Relaxed structures from a DFT study of TiAl (P4/mmm); L10 structure, in compression along [001]

They can include metastable forms, forms that only their symmetry keeps from distorting, and reference structures, such as a clean host or a free molecule. Many lattices were held, and may come from another functional.

The crystal (TiAl), relaxed in r2SCAN with its compressive strain held at 0.8% and its other strains free:
{"group": "P4/mmm", "cell": {"a": 2.818, "c": 4.03}, "sites": [["Al", "1d", 0.5, 0.5, 0.5], ["Ti", "1a", 0, 0, 0]]}

The crystal (TiAl), relaxed in r2SCAN with its compressive strain held at 2% and its other strains free:
{"group": "P4/mmm", "cell": {"a": 2.829, "c": 3.981}, "sites": [["Al", "1d", 0.5, 0.5, 0.5], ["Ti", "1a", 0, 0, 0]]}

The crystal (TiAl), relaxed in r2SCAN with its compressive strain held at 4% and its other strains free:
{"group": "P4/mmm", "cell": {"a": 2.85, "c": 3.9}, "sites": [["Al", "1d", 0.5, 0.5, 0.5], ["Ti", "1a", 0, 0, 0]]}

The crystal (TiAl), relaxed in r2SCAN with its compressive strain held at 6% and its other strains free:
{"group": "P4/mmm", "cell": {"a": 2.873, "c": 3.818}, "sites": [["Al", "1d", 0.5, 0.5, 0.5], ["Ti", "1a", 0, 0, 0]]}

The crystal (TiAl), relaxed in r2SCAN with its compressive strain held at 8% and its other strains free:
{"group": "P4/mmm", "cell": {"a": 2.898, "c": 3.737}, "sites": [["Al", "1d", 0.5, 0.5, 0.5], ["Ti", "1a", 0, 0, 0]]}

The crystal (TiAl), relaxed in r2SCAN with its compressive strain held at 10% and its other strains free:
{"group": "P4/mmm", "cell": {"a": 2.924, "c": 3.656}, "sites": [["Al", "1d", 0.5, 0.5, 0.5], ["Ti", "1a", 0, 0, 0]]}

The crystal (TiAl), relaxed in r2SCAN with its compressive strain held at 14% and its other strains free:
{"group": "P4/mmm", "cell": {"a": 2.988, "c": 3.493}, "sites": [["Al", "1d", 0.5, 0.5, 0.5], ["Ti", "1a", 0, 0, 0]]}

The crystal (TiAl), relaxed in r2SCAN with its compressive strain held at 12% and its other strains free:
{"group": "P4/mmm", "cell": {"a": 2.953, "c": 3.575}, "sites": [["Al", "1d", 0.5, 0.5, 0.5], ["Ti", "1a", 0, 0, 0]]}

The crystal (TiAl), relaxed in PBEsol with its compressive strain held at 0.8% and its other strains free:
{"group": "P4/mmm", "cell": {"a": 2.804, "c": 4.008}, "sites": [["Al", "1d", 0.5, 0.5, 0.5], ["Ti", "1a", 0, 0, 0]]}

The crystal (TiAl), relaxed in PBEsol with its compressive strain held at 2% and its other strains free:
{"group": "P4/mmm", "cell": {"a": 2.816, "c": 3.959}, "sites": [["Al", "1d", 0.5, 0.5, 0.5], ["Ti", "1a", 0, 0, 0]]}

The crystal (TiAl), relaxed in PBEsol with its compressive strain held at 4% and its other strains free:
{"group": "P4/mmm", "cell": {"a": 2.838, "c": 3.878}, "sites": [["Al", "1d", 0.5, 0.5, 0.5], ["Ti", "1a", 0, 0, 0]]}

The crystal (TiAl), relaxed in PBEsol with its compressive strain held at 6% and its other strains free:
{"group": "P4/mmm", "cell": {"a": 2.861, "c": 3.798}, "sites": [["Al", "1d", 0.5, 0.5, 0.5], ["Ti", "1a", 0, 0, 0]]}

The crystal (TiAl), relaxed in PBEsol with its compressive strain held at 8% and its other strains free:
{"group": "P4/mmm", "cell": {"a": 2.885, "c": 3.717}, "sites": [["Al", "1d", 0.5, 0.5, 0.5], ["Ti", "1a", 0, 0, 0]]}

The crystal (TiAl), relaxed in PBEsol with its compressive strain held at 10% and its other strains free:
{"group": "P4/mmm", "cell": {"a": 2.91, "c": 3.636}, "sites": [["Al", "1d", 0.5, 0.5, 0.5], ["Ti", "1a", 0, 0, 0]]}

The crystal (TiAl), relaxed in PBEsol with its compressive strain held at 12% and its other strains free:
{"group": "P4/mmm", "cell": {"a": 2.939, "c": 3.555}, "sites": [["Al", "1d", 0.5, 0.5, 0.5], ["Ti", "1a", 0, 0, 0]]}

The crystal (TiAl), relaxed in PBEsol with its compressive strain held at 14% and its other strains free:
{"group": "P4/mmm", "cell": {"a": 2.973, "c": 3.474}, "sites": [["Al", "1d", 0.5, 0.5, 0.5], ["Ti", "1a", 0, 0, 0]]}

The crystal (TiAl), relaxed in PBEsol with its compressive strain held at 16% and its other strains free:
{"group": "P4/mmm", "cell": {"a": 3.012, "c": 3.394}, "sites": [["Al", "1d", 0.5, 0.5, 0.5], ["Ti", "1a", 0, 0, 0]]}

The crystal (TiAl), relaxed in PBEsol with its compressive strain held at 13% and its other strains free:
{"group": "P4/mmm", "cell": {"a": 2.955, "c": 3.515}, "sites": [["Al", "1d", 0.5, 0.5, 0.5], ["Ti", "1a", 0, 0, 0]]}

The crystal (TiAl), relaxed in RPBE with its compressive strain held at 0.8% and its other strains free:
{"group": "P4/mmm", "cell": {"a": 2.853, "c": 4.071}, "sites": [["Al", "1d", 0.5, 0.5, 0.5], ["Ti", "1a", 0, 0, 0]]}

The crystal (TiAl), relaxed in RPBE with its compressive strain held at 2% and its other strains free:
{"group": "P4/mmm", "cell": {"a": 2.864, "c": 4.022}, "sites": [["Al", "1d", 0.5, 0.5, 0.5], ["Ti", "1a", 0, 0, 0]]}

The crystal (TiAl), relaxed in RPBE with its compressive strain held at 4% and its other strains free:
{"group": "P4/mmm", "cell": {"a": 2.886, "c": 3.94}, "sites": [["Al", "1d", 0.5, 0.5, 0.5], ["Ti", "1a", 0, 0, 0]]}

The crystal (TiAl), relaxed in RPBE with its compressive strain held at 6% and its other strains free:
{"group": "P4/mmm", "cell": {"a": 2.909, "c": 3.858}, "sites": [["Al", "1d", 0.5, 0.5, 0.5], ["Ti", "1a", 0, 0, 0]]}

The crystal (TiAl), relaxed in RPBE with its compressive strain held at 8% and its other strains free:
{"group": "P4/mmm", "cell": {"a": 2.934, "c": 3.776}, "sites": [["Al", "1d", 0.5, 0.5, 0.5], ["Ti", "1a", 0, 0, 0]]}

The crystal (TiAl), relaxed in RPBE with its compressive strain held at 10% and its other strains free:
{"group": "P4/mmm", "cell": {"a": 2.959, "c": 3.694}, "sites": [["Al", "1d", 0.5, 0.5, 0.5], ["Ti", "1a", 0, 0, 0]]}

The crystal (TiAl), relaxed in RPBE with its compressive strain held at 12% and its other strains free:
{"group": "P4/mmm", "cell": {"a": 2.989, "c": 3.612}, "sites": [["Al", "1d", 0.5, 0.5, 0.5], ["Ti", "1a", 0, 0, 0]]}

The crystal (TiAl), relaxed in RPBE with its compressive strain held at 14% and its other strains free:
{"group": "P4/mmm", "cell": {"a": 3.023, "c": 3.53}, "sites": [["Al", "1d", 0.5, 0.5, 0.5], ["Ti", "1a", 0, 0, 0]]}

The crystal (TiAl), relaxed in RPBE with its compressive strain held at 16% and its other strains free:
{"group": "P4/mmm", "cell": {"a": 3.064, "c": 3.448}, "sites": [["Al", "1d", 0.5, 0.5, 0.5], ["Ti", "1a", 0, 0, 0]]}

The crystal (TiAl), relaxed in RPBE with its compressive strain held at 12.92% and its other strains free:
{"group": "P4/mmm", "cell": {"a": 3.004, "c": 3.574}, "sites": [["Al", "1d", 0.5, 0.5, 0.5], ["Ti", "1a", 0, 0, 0]]}
